Computed values

Compound, Symmetry, System, Functional, Remark, Result
Cd5S4Se, R3m, at 4 GPa, Stillinger-Weber (force field), without LO-TO splitting, ω_max(Γ) 398 cm⁻¹
Cu4 Pt1 Rh1, "P4/mmm, No. 123", -, HSE06, -, theoretical energy gap 0.00 eV
Cd1 Ni1 Pt1 Zn1, "I-4m2, No. 119", -, r2SCAN, -, D_calc 12.33 g/cm3; mean distance to the closest neighbouring atom 2.705 Å; a-axis length 3.989 Å; lattice parameter c 7.307 Å; mean distance d_avg of the 12 nearest atoms from the Cd site 2.743 Å
Ca1 Ga2 Pt1 Sn1, "Fmm2, No. 42", -, r2SCAN, -, volume 21.3 Å³/atom
Nb1 Si6 Ti1 V1, "Fmm2, No. 42", -, PBEsol, -, resistivity ρ at 300 K 24.4 μΩ-cm
C3 Nb1 Ta1 Ti2, "R3m, No. 160", -, PBEsol, doubtful: the cell is unstable against strain in DFT, c11 408.2 GPa; c12 119.0 GPa; c13 143.5 GPa; c33 396.2 GPa; c44 -92.29 GPa
Fe1 Hg1 N1 Ni2, "P4/mmm, No. 123", -, HSE06, doubtful, total magnetic moment per atom 0.44 Bohr magnetons per atom
Ge1 O7 Sc2 Sn1, "Cm, No. 8", -, MS2, doubtful: it includes the strain energy of another functional's geometry, excess enthalpy over a mechanical mixture of C2/m Sc2Ge2O7 and C2/m Sc2Sn2O7 -2.513 meV/atom